{"compound": "AgIn8 intermetallic", "space_group": "I4/mmm, No. 139", "method": "DFT-PBEsol", "remark": "without LO-TO splitting", "highest zone-center phonon [cm-1]": 114}
{"compound": "PdCu5Zn6 intermetallic", "space_group": "Cmmm, No. 65", "method": "DFT-PBEsol", "remark": "without LO-TO splitting", "highest zone-center phonon [cm-1]": 225}
{"compound": "yttrium iron fluoride YFeF6", "space_group": "C2/m, No. 12", "method": "DFT-PBEsol", "remark": "without LO-TO splitting", "highest zone-center phonon [cm-1]": 552}
{"compound": "Ti2FePtSb2", "space_group": "I-42d", "method": "DFT-PBEsol", "remark": "without LO-TO splitting", "highest zone-center phonon [cm-1]": 289}
{"compound": "vanadium silver sulfide V3AgS6", "space_group": "R-3, No. 148", "method": "DFT-PBEsol", "remark": "without LO-TO splitting", "highest zone-center phonon [cm-1]": 460}
{"compound": "BaMg2Zn2Ge2", "space_group": "R-3m", "method": "DFT-PBEsol", "remark": "without LO-TO splitting", "highest zone-center phonon [cm-1]": 285}
{"compound": "Rb2CdF4", "space_group": "I4/mmm", "method": "DFT-PBEsol", "remark": "without LO-TO splitting", "highest zone-center phonon [cm-1]": 409}
{"compound": "RhPt3Pd3 intermetallic", "space_group": "R-3, No. 148", "method": "SevenNet-0 (machine-learned potential)", "remark": "without LO-TO splitting", "highest zone-center phonon [cm-1]": 172}
{"compound": "magnesium lead tin sulfide Mg2Pb2SnS5", "space_group": "R3m, No. 160", "method": "PET-OMat-S (machine-learned potential)", "remark": "without LO-TO splitting", "highest zone-center phonon [cm-1]": 314}
{"compound": "Ni3Te2Se4", "space_group": "C2/m", "method": "DFT-PBEsol", "remark": "without LO-TO splitting", "highest zone-center phonon [cm-1]": 247}
{"compound": "francium gallium phosphide FrGaP", "space_group": "Immm, No. 71", "method": "PET-MAD-S 1.6 (machine-learned potential)", "remark": "without LO-TO splitting", "highest zone-center phonon [cm-1]": 345}
{"compound": "RhAuSn2", "space_group": "P-3m1", "method": "PET-OMAD-S (machine-learned potential)", "remark": "without LO-TO splitting", "highest zone-center phonon [cm-1]": 201}
{"compound": "tantalum niobium nitride TaNbN", "space_group": "P-3m1, No. 164", "method": "DFT-PBEsol", "remark": "without LO-TO splitting", "highest zone-center phonon [cm-1]": 579}
{"compound": "Sr3In2Sn2 intermetallic", "space_group": "Immm, No. 71", "method": "DFT-PBEsol", "remark": "without LO-TO splitting", "highest zone-center phonon [cm-1]": 191}
{"compound": "TaCu2 intermetallic", "space_group": "P6/mmm, No. 191", "method": "EAM (force field)", "remark": "without LO-TO splitting", "highest zone-center phonon [cm-1]": 247}
{"compound": "Zr3IrGa5 intermetallic", "space_group": "P-62m, No. 189", "method": "PET-OMat-S (machine-learned potential)", "remark": "without LO-TO splitting", "highest zone-center phonon [cm-1]": 224}